First-principles data

ReV5N3 (space group #8) | r2SCAN meta-GGA | volume: 11 A^3/atom
W4Zn4Na2SiO16F6 (space group #2) | r2SCANh | volume: 11 A^3/atom